Computed values

Crystal; Symmetry; System; Functional; Remark; Result
In3 Se4; R-3m; In-site Mo (6-fold site), 1 in every 12 substituted; r²SCAN; doubtful: it includes the strain energy of another functional's geometry; substitution energy 1.20 eV
F6 Mo1 Zn1; R-3; (11-20) surface, 13.0-Å-thick slab; HSE12s; -; net magnetic moment 0.25 μB/atom
Nb1 Sb1 Ti1; I4mm; -; vdW-DF3-opt2; doubtful: it includes the strain energy of another functional's geometry; formation energy -0.32 eV/atom
C1 Co2; Pnnm; (110) surface, 6.1-Å-thick slab; SevenNet-0 (machine-learned potential); -; surface energy 1.72 J/m2
Al1 Ru1 Zr1; Cmcm; neutral Ru-on-Al antisite, 36-atom simulation cell; r²SCAN; -; density of states within about 0.4 eV of the Fermi level 0.599 states/eV per atom
C2 Ge5 Sn1; P1; neutral vacancy on the Sn sublattice, 32-atom simulation cell; MVS; -; density of states within about 0.4 eV of the Fermi level 0.139 states/eV per atom
Zr8Au; I4/mmm; (110) surface, 13.5 Å film; EAM (force field); -; surface energy 1.43 J/m2
Co1 Cr6 Nb2 Ni1 Ta2; P2/m; -; r²SCAN; doubtful: the cells may be in different spin or electronic states, so their differences needn't come from the stated change; "density of states within about 0.4 eV of the Fermi level 1.208 states/eV per atom; energy of mixing from TaNbCr3Co and TaNbCr3Ni in the P2/m structure 21.97 meV/atom"
Li8 Pb3; C2/m; (110) surface, 4.0-Å-thick slab; r²SCAN; -; density of states within about 0.2 eV of the Fermi level 0.188 states/eV per atom
Cu1 Fr1 Li2 Na2 P2; C2/m; -; BEEF-vdW; doubtful: it includes the strain energy of another functional's geometry; formation energy -0.40 eV/atom
Np1 O5 Se1; P21/m; ultrathin sheet, 1 ML; rVV10+U; -; largest spin moment on one atom 0.788 μB
Au4 Ba1 La1; -; slab cut parallel to the (11-20) plane, ~7 Å thick, indexed on the ordered crystal's axes; AM05; doubtful; density of states within about 0.2 eV of the Fermi level 0.514 states/eV per atom
As5 La8 P1; I-4; neutral vacancy on the La sublattice (3-fold site), 28-atom supercell, elemental reference states; vdW-DF3-opt1; doubtful: it includes the strain energy of another functional's geometry; formation energy 2.06 eV
Ga2 Ge1 S1; I-42d; -; HSE; -; "calculated widest gap near the Fermi level 1.567 eV; calculated gap between filled and empty levels 1.567 eV"
alpha-MgAgSb; -; Sb-site Ge, 1 in every 8 substituted; GGA-PBEsol; -; "lattice constant a 9.043 Å; lattice constant c 12.64 Å; mean distance from the doped site to its 9 nearest neighbours 2.846 Å; change in volume per atom -1.633 %"
Zn2In3; P4/mbm; (100) surface, 10.8 Å film; r²SCAN; -; surface energy 0.53 J/m2
beta-GaS; P63/mmc; B substituting for Ga, 1 in 16; r²SCAN+D3(BJ); -; "lattice constant a 3.545 Å; lattice constant c 15.41 Å; mean distance from the doped site to its 4 nearest neighbours 2.044 Å; change in volume per atom -2.476 %"
Cd1 Pb4 S1 Se3 Te1; Pm; -; HSE; -; calculated band gap 0.89 eV
A-type Y2O3; P-3m1; (10-11) surface, 22.1 Å film; OFR2; -; ionization energy 1.83 eV
Cl1 I1 Zr1; C2/m; -; optB86b-vdW; -; calculated smallest direct gap 0.551 eV
Hf1 Mo1 N8 Nb6; Pmm2; Nb-site vanadium (site 3 of 6), 1 in every 12 substituted; r²SCAN; -; substitution energy 0.43 eV
Al8 As3 Sb5; Pm; neutral vacancy on the Al sublattice (site 4 of 6), 64-atom simulation cell; GGA-PBEsol; doubtful; "net spin moment of the cell 0.152 μB; largest spin moment on one atom 0.027 μB"
Li1 Na3 O5 W1; P-1; neutral W-on-Na antisite (site 2 of 3), 40-atom supercell, elemental reference states; r²SCAN; -; formation energy 5.12 eV
α-AgVO3; -; (001) surface, 10.6-Å-thick slab; HSE; -; electron affinity 4.46 eV
Co1 Ga1 Pt1 Ti1; I-4m2; (100) surface, 7.7-Å-thick slab; r²SCAN; -; density of states within about 0.2 eV of the Fermi level 0.613 states/eV per atom
Mg1 S2 Zn1; Pnma; (010) surface, 5.5-Å-thick slab; HSE; -; ionization energy 6.27 eV
Ga3 Pd1; Cmcm; -; PET-MAD-S 1.6 (machine-learned potential); without LO-TO splitting; highest zone-center phonon frequency 230 cm-1
F1 Ga1 Mo1 O4; P4/nmm; -; PET-MAD-S 1.6 (machine-learned potential); -; volume 13.1 Å³/atom
Co2 Rb2 Rh1 S4; Fmmm; (110) surface, 9.8-Å-thick slab; r²SCAN+rVV10; doubtful: it includes the strain energy of another functional's geometry; surface energy 0.93 J/m2
Co1 Mn1 Sb1; Fm-3m; Sb-site Si (site 1 of 2), 1 in every 8 substituted; PBEsol+DMFT; -; "largest lasting moment of a d shell in the paramagnet 3.611 μB; largest instantaneous moment of a d shell 3.742 μB"
Li2MgZnN2; R3m; neutral Li-on-Mg antisite, 24-atom cell; vdW-DF-cx; -; "calculated widest gap near the Fermi level 1.572 eV; calculated gap between filled and empty levels 0.000 eV"
Mo2 S5 Te3 W2; P3m1; neutral vacancy on the Te sublattice (site 2 of 3), 48-atom simulation cell; OFR2; -; calculated gap between filled and empty levels 0.000 eV